DFT results

Task: estimate the rev-vdW-DF2 result for SiH3CH3 on Si-terminated NiSi2(111) with 1.7 preadsorbed PF3 per nm² (1.15 nm² surface supercell).
Answer: sum of net atomic Bader charges over the adsorbate -0.03 e, ΔWF on adsorption 0.00 eV and highest harmonic vibrational frequency of the adsorbate 3019 1/cm

Q: What does rev-vdW-DF2 give for Ir(MeCp)(cod) adsorbed on Ir(111) precovered with 5.0 O per nm² (1.61 nm² cell, cod: 1,5-cyclooctadiene)?
A: The sum of net atomic Bader charges over the adsorbate is 0.50 e, the ΔWF on adsorption is -1.67 eV and the highest harmonic vibrational frequency of the adsorbate is 3135 1/cm.

Q: What does r²SCAN+rVV10 give for clean GaSb(110) with adsorbed O3 (0.63 intact molecules per nm²) (remark: at best metastable, as a reacted form is lower in r2SCAN+rVV10; a bond of the surface opens)?
A: The adsorbate charge state from Bader charge analysis (net charge, electron gain negative) is -1.52 e and the vacuum energy level shift on adsorption is -0.03 eV.

Q: What does r²SCAN+rVV10 give for SiMe3(NHSiMe3) adsorbed on chlorinated monoclinic HfO2(-111), with 2.3 terminal Cl and 6.9 bridging Cl per nm² (0.76 intact molecules per nm²)?
A: The adsorbate charge state from Bader charge analysis (net charge, electron gain negative) is 0.01 e and the vacuum energy level shift on adsorption is -0.01 eV.

Q: What does r²SCAN+rVV10 give for SiMe3(NMe2) adsorbed on AlN(10-10), with one OH on each top Al and one H on each top N (1.08 intact molecules per nm²) (remark: the surface is metastable, as it has a lower form)?
A: The adsorbate charge state from Bader charge analysis (net charge, electron gain negative) is 0.04 e and the vacuum energy level shift on adsorption is -0.44 eV.

Task: estimate the rev-vdW-DF2 result for Rh(100) with adsorbed CHCHCCHCCH.
Answer: sum of net atomic Bader charges over the adsorbate -0.77 e, work function shift on adsorption at 1 adsorbate per 1.16 nm² -0.57 eV and highest harmonic vibrational frequency of the adsorbate 2975 1/cm

Q: What does rev-vdW-DF2 give for SiH4 adsorbed on Si-terminated Mo3Si(110) precovered with 17.7 Si per nm² (1.35 nm² cell) (remark: the search may have missed a lower arrangement of the layer)?
A: The sum of net atomic Bader charges over the adsorbate is -0.03 e, the ΔWF on adsorption is -0.04 eV and the highest harmonic vibrational frequency of the adsorbate is 2169 1/cm.

Task: estimate the rev-vdW-DF2 result for Ti(CH3)Cl3/C54-TiSi2(111) (Si termination, CH3 precoverage 8.8 nm⁻²) (1.36 nm² surface supercell) (remark: the surface itself rearranges; an adsorbed state may be short-lived; it may split as it lands; may include a further rebuilding of the surface).
Answer: sum of net atomic Bader charges over the adsorbate -0.17 e, ΔWF on adsorption 0.56 eV and highest harmonic vibrational frequency of the adsorbate 3016 1/cm

Q: What does r²SCAN+rVV10 give for N2 on a free-standing WS2 monolayer (0.72 intact molecules per nm²)?
A: The adsorbate charge state from Bader charge analysis (net charge, electron gain negative) is -0.01 e and the vacuum energy level shift on adsorption is -0.01 eV.

Q: What does rev-vdW-DF2 give for Co(tmeda)Cl adsorbed on Co/Si-terminated CoSi2(110) (tmeda: tetramethylethylenediamine) (remark: some starts fell apart, so it may be short-lived)?
A: The sum of net atomic Bader charges over the adsorbate is -0.09 e, the work function shift on adsorption at 1 adsorbate per 1.62 nm² is -1.23 eV and the highest harmonic vibrational frequency of the adsorbate is 3066 1/cm.

Task: estimate the rev-vdW-DF2 result for surface-bound AlH(CH3)2Cl on aluminum-terminated NiAl(100) (remark: a bond is so stretched that an adsorbate may be little more than its pieces; some starts fell apart, so it may be short-lived).
Answer: sum of net atomic Bader charges over the adsorbate -1.77 e, work function shift on adsorption at 1 adsorbate per 1.0 nm² 0.06 eV and highest harmonic vibrational frequency of the adsorbate 3031 1/cm

Q: What does rev-vdW-DF2 give for MoCp(CO)2(NO) adsorbed on Mo(321) precovered with 10.8 NH per nm² (1.67 nm² cell) (remark: the surface itself rearranges; an adsorbed state may be short-lived; it may split as it lands)?
A: The sum of net atomic Bader charges over the adsorbate is -1.24 e, the ΔWF on adsorption is 0.49 eV and the highest harmonic vibrational frequency of the adsorbate is 3159 1/cm.

Q: What does rev-vdW-DF2 give for CH3CH2OH on Ru(0001) + 1.9 chd/nm² precoverage (1.59 nm² cell, chd: 1,3-cyclohexadiene)?
A: The sum of net atomic Bader charges over the adsorbate is -0.03 e, the ΔWF on adsorption is 0.03 eV and the highest harmonic vibrational frequency of the adsorbate is 3325 1/cm.

Task: estimate the r²SCAN+rVV10 result for SiMe3Cl adsorbed on α-cristobalite SiO2(101) with 4.9 Si-H per nm² (0.61 intact molecules per nm²).
Answer: adsorbate charge state from Bader charge analysis (net charge, electron gain negative) 0.01 e and vacuum energy level shift on adsorption -0.27 eV

Q: What does r²SCAN+rVV10 give for clean GaN(10-10) with adsorbed N2O (1.01 intact molecules per nm²)?
A: The adsorbate charge state from Bader charge analysis (net charge, electron gain negative) is -0.73 e and the vacuum energy level shift on adsorption is 0.87 eV.

Task: estimate the rev-vdW-DF2 result for N2 adsorbed on Si-terminated NbSi2(10-12) precovered with 15.6 Si per nm² (1.53 nm² cell) (remark: the surface itself rearranges; the layer rearranges into a lower form than its reference; an adsorbed state may be short-lived; the layer has a lower arrangement that the search missed; the layer is metastable).
Answer: sum of net atomic Bader charges over the adsorbate -0.04 e, ΔWF on adsorption 0.03 eV and highest harmonic vibrational frequency of the adsorbate 2333 1/cm